Q: What does DFT-r2SCAN give for the (1 0 7) surface of Ta₂NbW₂Re₄ (I4/mmm, tetragonal)?
A: The WF is 4.55 eV.

Q: What does r2SCAN+rVV10 give for the (1 0 3) surface of PbCdBr₄ (I4₁/a, tetragonal)?
A: The E_surf is 0.28 J m⁻².

Task: estimate the DFT-r2SCAN result for PbSc4Hf2O12 (P1).
Answer: net magnetic moment μ 0.00 μB/atom

Q: What does DFT-HSE06 give for kappa-alumina?
A: The ΔHf is -3.13 eV/atom.
Experimentally, it has a formation enthalpy of -1666.5 kJ/mol (κ, 298 K).

Task: estimate the DFT-r2SCAN result for Fe₄Pt₅B (P1, triclinic).
Answer: cell volume per atom 13.5 Å³/atom

Task: estimate the r2SCAN+rVV10 result for Pd₂Cd₃ (Immm, orthorhombic).
Answer: volumetric mass density 10.53 g/cm³, energy above the lowest-energy combination of other phases 16 meV atom⁻¹, energy of cohesion 2.95 eV/atom and N(EF) 0.30 per eV per atom

Task: estimate the r2SCAN+rVV10 result for the (0001) surface of CsZr₄N₅ (P6₃/mmc, hexagonal).
Answer: E_surf 0.26 J m⁻²

Q: What does r2SCAN+rVV10 give for the (0001) surface of Ti13Se8S18 (P-3m1)?
A: The E_surf is 0.19 J m⁻².

Task: estimate the DFT-r2SCAN result for TiO(SO₄) (titanyl sulfate) (C2/c, monoclinic).
Answer: B0 72 GPa

Task: estimate the r2SCAN+rVV10 result for CsAuIn₂S₄ (P-3m1, trigonal).
Answer: volumetric mass density 5.71 g/cm³, energy above the lowest-energy combination of other phases 61 meV atom⁻¹ and energy of cohesion 3.59 eV/atom

Task: estimate the r2SCANh result for Hf₁₁SnN₁₆ (P-4, tetragonal).
Answer: calculated E_gap 2.29 eV

Task: estimate the DFT-HSE06 result for Sr₂ZnWO₆ (strontium zinc tungstate) (P2₁/c, monoclinic).
Answer: calculated direct band gap 4.78 eV

Task: estimate the DFT-HSE06 result for SrLa2Pd3S4 (I-42d).
Answer: calculated direct band gap 2.23 eV

Task: estimate the r2SCAN+U result for ZrV₄O₁₂ (R-3, rhombohedral).
Answer: cell volume per atom 16.3 Å³/atom

Task: estimate the DFT-r2SCAN result for HfZr₂Fe₅Co (P-3m1, trigonal).
Answer: net magnetic moment μ 1.18 μB/atom

Q: What does r2SCAN+rVV10 give for CdSiTe₃ (C222₁, orthorhombic)?
A: The calculated direct band gap is 1.47 eV.

Q: What does DFT-r2SCAN give for MnAlN2 (I-42d)?
A: The modulus of rigidity (G) is 78 GPa and the Young's modulus of elasticity is 205 GPa.

Q: What does r2SCAN+rVV10 give for La₂SnO₂S₃ (Pnma, orthorhombic)?
A: The volumetric mass density is 5.33 g/cm³, the energy above the lowest-energy combination of other phases is -32 meV atom⁻¹ and the energy of cohesion is 5.77 eV/atom.
In experiments on La2SnO2S3 (orthorhombic), the density is 5.37 g/cm³ (single crystal, calculated from lattice parameters).

Task: estimate the DFT-r2SCAN result for the (0001) surface of Ca₃Si₈H (R-3m, rhombohedral) (remark: on (0001), O next to Ca, H to Ca and Si).
Answer: DFT-r2SCAN reaction barrier for H₂O dissociation from the adsorbed molecular precursor 0.53 eV and transition-state (TS) energy for H₂O splitting at the r2SCAN level -0.02 eV

Q: What does r2SCAN+rVV10 give for SnC₂O₄ (tin(II) oxalate) (C2/c, monoclinic)?
A: The volumetric mass density is 3.68 g/cm³, the energy above the lowest-energy combination of other phases is 166 meV atom⁻¹ and the energy of cohesion is 5.56 eV/atom.

Q: What does DFT-r2SCAN give for Fe6RuPd (P4mm) (remark: the magnetic order is undecided)?
A: The max. atomic moment is 3.11 μB, the saturation magnetization is 0.00 T, the absolute spin polarisation at the Fermi level is 0.00 % and the energy gain of the FM state over the most stable alternative spin configuration is -3 meV per magnetic atom.

Task: estimate the an estimate of Ce³⁺'s light (r2SCAN+U ΔSCF and a learned potential's force constants) result for Cs₂RbYH₅F (I4mm, tetragonal).
Answer: estimated Stokes shift for trivalent cerium 0.27 eV and estimated FWHM of each of the two Ce³⁺ emission bands at 300 K 322 meV

Task: estimate the r2SCAN+D4 result for Ta₄Sb₇Se₁₇ (P3, trigonal).
Answer: volumetric mass density 6.67 g/cm³, energy above the lowest-energy combination of other phases 60 meV atom⁻¹ and N(EF) 0.21 per eV per atom

Task: estimate the DFT-r2SCAN result for the (10-13) surface of NiAg₄Sn₄ (P-6m2, hexagonal) (NSP calculation).
Answer: E_surf 0.78 J m⁻²